Simulation summary

Compound & Symmetry & System & Theory & Remark & Result \\
\hline
BaMnCO3F2 & P63/m & neutral barium vacancy (V_Ba), 48-atom cell & GAM & doubtful: the cell's symmetry or starting geometry may have kept it from a lower structure & largest spin moment on one atom 4.339 μB \\
BaV2CoO8 & P-3 & - & GGA-PBEsol & doubtful & bulk modulus 35 GPa \\
ordered NiGa0.8Al0.2 & P4/mmm & - & r2SCAN meta-GGA & - & lattice constant a 2.893 Å; lattice constant c 14.20 Å; density 8.378 g/cm³; mean distance to the nearest neighbour 2.488 Å; shortest distance between two atoms 2.484 Å \\
Ta4PdIr11 & Ama2 & far pair & r2SCAN meta-GGA & - & shortest distance between the two Pd atoms 4.788 Å \\
Rb2K2LiAgAs2 & P-1 & - & MACE-MPA-0 (machine-learned potential) & - & shear modulus (Hill average) 8.52 GPa; Young's modulus (Hill average) 22.04 GPa; highest zone-centre vibration of the computed cell 434.3 cm⁻¹; energy of mixing from RbKLiAs and RbKAgAs in the P21/m structure -14.70 meV/atom; Poisson's ratio (Hill average) 0.293; longitudinal speed of sound in a polycrystal 2.957 km/s \\
Be3ZnSe4 & P-43m & copper dopant on a zinc site (Cu_Zn), 1 in 8 & HSE12 & - & net spin moment of the cell 1 μB; largest spin moment on one atom 0.451 μB \\
NbW6Mo & Cmmm & - & r2SCAN+SOC & - & density of states within about 0.4 eV of the Fermi level 0.375 states/eV per atom \\
Ag2GeS3 & Imm2 & (100)-oriented surface, 7.6 Å film & DFT-LDA & - & ionization potential 5.90 eV \\